First-principles data

CsGeSbI6 in P312
functional: r2SCAN+SOC
remark: doubtful
m_h* (harmonic average over directions): 3.768 mₑ